First-principles data

Task: estimate the DFT-r2SCAN result for a (01-12)-oriented TaMn2Fe6 surface in R-3.
Answer: WF 4.22 eV